First-principles data

Task: estimate the rev-vdW-DF2 on r2SCAN+rVV10 geometries result for one Ar atom in densified SiO$_2$ glass (remark: not checked against measurements; the glass is a bond-switching model).
Answer: median of E$_{TS}$ − E$_{gas}$ for permeation over 5 cells (TS: highest point of the easiest path through the glass, gas: free-gas reference state) 2.29 eV and 5-cell median of the bottleneck energy on the easiest diffusion path through the glass, relative to the most stable site 2.31 eV

Task: estimate the r2SCAN+rVV10 result for Co_5 cluster adsorbed on Al(111) (most stable cluster geometry obtained, surface reaction not included) (remark: this method missed its lab check; rests on an intact structure that is metastable against reacting with the surface; the reference is hcp Co, though this method puts fcc lower).
Answer: formation energy per atom relative to the bulk metal 1.00 eV

Task: estimate the ωB97M-V/SMD//B3LYP-D4 result for the first saddle point along the Ge–O bond-breaking path for GeCl$_2$(OH)-OGeH$_3$ (GeO$_2$ cluster model) + F⁻ in water (3 further explicit waters, etchant at 1 mol/L, associative path; at this point: Ge-F forms).
Answer: Ge-O WBO (bond to leaving group) 0.81, IAO charge on the central Ge atom 1.43 e, IAO atomic charge on the departing O atom -0.91 e and bond order (Wiberg) of the nascent Ge–F bond 0.09

Q: What does r2SCAN+rVV10 give for an adsorbed oxygen atom on freestanding single-layer WSe$_2$ (2H phase) under a biaxial tensile strain of 2%?
A: The stable charge state at midgap Fermi level is 0.00 e.

Task: estimate the HSE06 on r2SCAN geometries result for an O atom (neighbours Zn at 1.94 Å (which has 4 O), Ga at 2.00 Å (5 O), In at 2.24 Å (5 O), In at 2.26 Å (5 O); 2.63 Å from the defect) at interstitial H (charge 0; as H on metal; nearest metals Zn at 1.7 Å, Zn at 1.8 Å, In at 2.9 Å, In at 3.3 Å and In at 3.5 Å) in amorphous multicomponent oxide with In, Ga and Zn cations in a mole ratio of 2:1:2 (remark: a learned potential made the glass; the structure isn't a minimum in HSE06; this form is never the stable one in HSE06).
Answer: isotropic component of the ¹⁷O hyperfine tensor -21.3 MHz, oxygen-17 principal hyperfine parameter A of smallest magnitude -6.1 MHz, intermediate-magnitude principal value of the ¹⁷O hyperfine tensor -6.4 MHz and ¹⁷O hyperfine principal value (largest in magnitude) -51.5 MHz

Task: estimate the r²SCAN result for an O vacancy (charge +1; the missing O was bonded to 2 In, 1 Ga and 1 Zn; nearest metals Ga at 1.8 Å, In at 2.0 Å, Zn at 2.4 Å, In at 2.7 Å and In at 3.6 Å) in amorphous multicomponent oxide with In, Ga and Zn cations in a mole ratio of 5:1:6 (remark: not checked against measurements; a learned potential made the glass; this form is never the stable one in HSE06).
Answer: square root of the second central moment of the full EPR spectrum due to In, Ga and H hyperfine interactions 84.7 mT, rms width of the whole ESR spectrum from In, Ga and H hyperfine coupling with the dominant nucleus omitted 47.6 mT and spin participation ratio (as a fraction of a cell of about 160 atoms) 0.059

Task: estimate the r²SCAN result for an H atom (neighbours Zn at 1.76 Å (which has 4 O), Zn at 1.85 Å (4 O); nearest O at 2.41 and 2.43 Å) with the most spin in its sphere at interstitial H (charge 0; as H on metal; nearest metals Zn at 1.8 Å, Zn at 1.8 Å, In at 3.6 Å, In at 3.6 Å and Zn at 3.6 Å) in amorphous In-Zn mixed oxide with a molar In-to-Zn ratio of 1:1 (remark: a learned potential made the glass; this form is never the stable one in HSE06).
Answer: integrated s spin density within the atom's PAW sphere 0.210 electrons

Task: estimate the HSE06-D3(BJ)//r2SCAN+rVV10 result for the reaction GeH3* → GeH2* + H* (decomposition of an adsorbed fragment; the group's H moves to a surface Si atom that is two bonds from its site, and its Ge atom bonds to a surface Si atom that is bonded to its site) at the two atoms of one dimer (Si-GeH3 and Si-H) on otherwise clean Si(001)-2×1 with in-plane strain ε∥ = −3.0% (2.22 nm² surface cell) (remark: not checked against measurements; a bare dimer is flat rather than buckled in some state; a state with two lone dangling bonds may have a lower, spin-polarized form).
Answer: net energy change on reaction, ΔE -0.01 eV

Q: What does PBEsol at r2SCAN's lattice give for the C$_{Al}$–O$_{i}$ center in α-alumina (R$\bar{3}$c) (charge -1, C1 symmetry, local vibrational mode: the 3rd highest of 3) (remark: its lab check passed, but had no case like this)?
A: The wave number within the harmonic approximation is 921 cm^-1.

Q: What does r2SCAN+rVV10 give for the band of the in-plane vibration of H bonded to three Co (the 2nd highest in wavenumber of 4 such; 19 modes per cell) on Co(0001), with a full layer of H in fcc hollows (cell area 0.8 nm²) (remark: such values missed their lab check in r2SCAN+rVV10)?
A: The ω$_{harm}$ (lowest mode of the band) is 1003 cm^-1 and the upper end of the band's harmonic frequency range is 1098 cm^-1.

Task: estimate the r2SCAN on HSE06 geometries result for the point defect Li$_{i}$ in monoclinic hafnium oxide (P2$_1$/c) (charge 0, spin 1/2, about C1 symmetry, nucleus: Hf with 7 O at 2.03 to 2.25 Å, 3.65 Å from the atom with the most spin) (remark: this charge is never the stable one).
Answer: ∫(ρ↑ − ρ↓) dV over the atom's Voronoi cell 0.009 electrons

Q: What does r2SCAN+rVV10//rev-vdW-DF2 give for the reaction CH3C* → CH3* + C* on Ru(0001) (remark: the same calculation in rev-vdW-DF2 missed its lab check; a stray imaginary mode, so a lower structure may lie near)?
A: The barrier height from the adsorbed reactant to the transition state is 1.44 eV.

Task: estimate the CCSD(T)//PBE0-D3(BJ) result for the gas-phase reaction Te(iPr)Cl → TeCl + iPr (remark: spin-orbit coupling is treated only roughly).
Answer: DH_298 (bond dissociation enthalpy) 214.9 kJ/mol

Task: estimate the LAK ΔSCF on r2SCAN geometries result for an O atom (neighbours Ga at 1.91 Å (which has 4 O), In at 2.05 Å (5 O), In at 2.25 Å (5 O), In at 2.65 Å (6 O)) in amorphous InGaZnO4 of low density (4.75 g/cm³) (defect-free, quenched sample 2) (remark: not checked against measurements; a learned potential made the glass).
Answer: E$_B$(O 1s) − ⟨E$_B$(O 1s, defect-free film)⟩ -0.02 eV

Q: What does PBE0-D3(BJ)//ωB97X-D3(BJ) give for gaseous c-C3F6 (name: hexafluorocyclopropane) (remark: this method's mean absolute error is over its lab check's limit)?
A: The adiabatic electron affinity E$_{ea}$ is 0.33 eV.

Task: estimate the rev-vdW-DF2 result for the surface reaction CCHCHCHCCH$_2$CH$_2$CHO* + O* ⟶ CCHCHCHCCH$_2$CH$_2$CO* + OH* on the Rh(111) slab (remark: not checked against measurements).
Answer: ΔE$_{rxn}$ (species adsorbed separately) -0.37 eV

Task: estimate the HSE result for the P21/c monoclinic phase of Hf$_{0.25}$Zr$_{0.75}$O$_2$ with Ca dopants at 3.12% of cation sites and charge-neutralizing O vacancies at 1.56% of sites (stress-free, Zr$_{24}$Hf$_7$CaO$_{63}$ SQS supercell, one configuration) (remark: not checked against measurements).
Answer: ⟨ε$_∞$⟩ 4.39

Q: What does rev-vdW-DF2 give for atomic Cl adsorbed on Si-terminated C54-TiSi2(111) precovered with 4.4 CH3CH(CH3)O per nm² (surface cell area 1.36 nm²) (remark: this method missed its lab check on clean surfaces; the surface itself rearranges; the layer has a lower arrangement that the search missed; the search may have missed a lower arrangement of the layer)?
A: The E$_{ads}$ (negative if bound) is -3.22 eV and the change in adsorbate binding energy from the clean surface (positive = weakened, negative = strengthened) is 0.08 eV.

Task: estimate the r2SCAN+rVV10 result for an unsupported 8-cation-layer ZrO$_2$ ($\bar{1}$01) slab cleaved from the monoclinic P21/c phase (O adatoms bound as peroxide, 3 per 35 Å² on each surface) (remark: not checked against measurements).
Answer: percentage change from bulk in the separation of cation layers 1 and 2 (labelled from the surface inwards, mean of upper and lower faces) 4.2 %, percentage change from bulk in the separation of cation layers 2 and 3 (labelled from the surface inwards, mean of upper and lower faces) 0.9 %, percentage change from bulk in the separation of cation layers 3 and 4 (labelled from the surface inwards, mean of upper and lower faces) 0.3 % and percentage change from bulk in the separation of cation layers 4 and 5 (labelled from the surface inwards, mean of upper and lower faces) 0.5 %

Q: What does rev-vdW-DF2 give for atomic I adsorbed on Si-terminated CoSi2(111) precovered with 7.2 I per nm² (surface cell area 1.12 nm²)?
A: The closest I(ads)–Si(surf) contact is 2.58 Å and the closest I(ads)–Co(surf) contact is 2.70 Å.

Task: estimate the B2GP-PLYP-D3(BJ)//ωB97X-D3(BJ) result for AlFBr$_2$ → AlFBr + Br (gas phase) (remark: not checked against measurements).
Answer: bond dissociation energy at 0 K 4.18 eV

Task: estimate the GGA-PBEsol result for wurtzite AlN with Ca on 16.7% of the cation sites and Si on 16.7% of the cation sites ((0001) film at +3% biaxial strain, one quasi-random Al32Ca8Si8N48 cell) (remark: not checked against measurements).
Answer: c-axis longitudinal acoustic velocity with piezoelectric stiffening 9.11 km/s

Q: What does ωB97M-V//ωB97X-D3(BJ) give for the gas-phase dissociative ionization e⁻ + Zn(allyl)Me → Zn(allyl)⁺ + CH3 + 2 e⁻ (remark: not checked against measurements)?
A: The E$_{th}$ (thermochemical, 0 K) is 10.08 eV.

Q: What does r2SCAN+rVV10 on r2SCAN geometries give for cleavage on the (110) plane of PbS (Fm-3m) (with a stepped cut in a cell of 5.98 × 8.45 Å) (remark: not checked against measurements; may depend on the slab's thickness)?
A: The relaxed cleavage energy (sum over both faces, most stable structure found in r2SCAN) is 0.962 J/m^2.